DFT results

IrPSb [P2₁/c, #14], +0.8% isotropic strain within the (001) plane by SevenNet-0 (machine-learned potential) => volume 19.3 Å³/atom
Ag₂BiIn₅Ni₂ [P3m1, #156], under biaxial strain of +3% in the (0001) plane, other dimensions fixed by r2SCAN meta-GGA => average nearest-neighbor distance ⟨d_NN⟩ 2.771 Å, d_min(In–first shell) 2.604 Å, longest In–X distance (X = first-shell neighbor) 3.532 Å
BrCN [P4/nmm, #129] by DFT-LDA => directional harmonic mean hole mass ⟨1/m_h*⟩⁻¹ 1.715 m0
Rh3Ni2Cu [P3m1] by vdW-DF (remark: doubtful: it includes the strain energy of another functional's geometry) => enthalpy of formation 0.11 eV atom⁻¹
silver tetrathioarsenate (Ag₃AsS₄) [Pmn2₁, #31], -1% isotropic strain within the (100) plane by r2SCAN meta-GGA => theoretical smallest direct gap 0.867 eV
Sc4SnSb2Se [I-42m] by r2SCAN meta-GGA => enthalpy of formation -0.70 eV atom⁻¹
InMg₂Ru [P6₃/mmc, #194] by PET-OMAD-S (machine-learned potential) (remark: without LO-TO splitting) => highest Γ-point phonon frequency 304 cm⁻¹
F₆MoV [R3̄, #148] by WC => largest on-site spin moment 2.269 μ_B